Simulation summary

1. YAl₃C₃ (yttrium aluminum carbide) (space group P6₃/mmc), Ge incorporated on the Al sublattice (Ge_Al) (3-fold site), 1/24 substitution: PET-OMAD-S (machine-learned potential) energy of substitution 1.6 eV
2. La2Rh4AgAs3 (space group C222), Cu substituting for Rh (site 2 of 3), 1 in 12: GGA-PBEsol energy of substitution 1.2 eV
3. intermetallic BaIr₂Sn₂ (space group Cmme), Ge incorporated on the Sn sublattice (Ge_Sn) (4-fold site), 1/12 substitution: vdW-DF-cx (remark: doubtful: it includes the strain energy of another functional's geometry) energy of substitution -0.1 eV
4. ordered Mg₃In₀.₅Al₀.₅ (space group P4/mmm), Mn incorporated on the Mg sublattice (Mn_Mg) (next to 4 In and 8 Mg), 1/24 substitution: PET-OMat-S (machine-learned potential) energy of substitution 0.7 eV
5. Si₄CGe₃ (space group Pmm2), Sn incorporated on the C sublattice (Sn_C), 1/4 substitution: r²SCAN energy of substitution -0.5 eV
6. Cu₃AsS₂Se₂ (space group Fmm2), Ge incorporated on the As sublattice (Ge_As), 1/4 substitution: r²SCAN energy of substitution -1.1 eV
7. intermetallic PdAu₄Ag₄ (space group I4/mmm), Li incorporated on the Ag sublattice (Li_Ag), 1/12 substitution: HSE06 energy of substitution -0.9 eV
8. Ba2ZnAl7 (space group P-4m2), K substituting for Ba, 1 in 8: vdW-DF-cx (remark: doubtful: it includes the strain energy of another functional's geometry) energy of substitution 1.8 eV
9. CdIn2O4 (space group I41/amd), W substituting for Cd, 1 in 4: WC (remark: doubtful: it includes the strain energy of another functional's geometry) energy of substitution 2.6 eV
10. Sc₆Se₂S₃ (space group C2/m), Cl incorporated on the S sublattice (Cl_S) (site 2 of 2), 1/9 substitution: HSE06 energy of substitution 2.1 eV
11. magnesium orthosilicate (space group Cmc2₁), Ti incorporated on the Si sublattice (Ti_Si), 1/10 substitution: GGA-PBEsol energy of substitution -0.9 eV
12. Sr₂LuBiO₆ (strontium lutetium bismuth oxide) (space group P2₁/c), Hf incorporated on the Lu sublattice (Hf_Lu), 1/4 substitution: WC (remark: doubtful: it includes the strain energy of another functional's geometry) energy of substitution -1.3 eV
13. intermetallic Ti₂Ag (space group I4/mmm), Al incorporated on the Ti sublattice (Al_Ti), 1/18 substitution: HSE06 energy of substitution -0.5 eV
14. intermetallic UIn₃ (space group Pm3̄m), Si incorporated on the In sublattice (Si_In), 1/24 substitution: r²SCAN (remark: doubtful: it includes the strain energy of another functional's geometry) energy of substitution 0.6 eV
15. intermetallic Y₂CuAl₃ (space group P3m1), Ag incorporated on the Cu sublattice (Ag_Cu), 1/4 substitution: GGA-PBEsol energy of substitution -0.1 eV
16. ordered Hf₀.₇₅Zr₀.₂₅N (space group P6̄m2), S incorporated on the N sublattice (S_N) (next to 6 Hf), 1/16 substitution: PET-OMat-S (machine-learned potential) energy of substitution 2.5 eV